Simulation summary

Mg2BeS3 (Cc, #9)
functional: DFT-r2SCAN
average distance from the Be site to its 4 nearest neighbors: 2.149 Å

BeCd3S2Te2 (Cm, #8)
functional: DFT-r2SCAN
average distance from the Be site to its 4 nearest neighbors: 2.324 Å

Be2Zn2SeTe3 (Cm, #8)
functional: DFT-r2SCAN
average distance from the Be site to its 4 nearest neighbors: 2.417 Å

Be2Zn2STe3 (Pm)
functional: DFT-r2SCAN
average distance from the Be site to its 4 nearest neighbors: 2.421 Å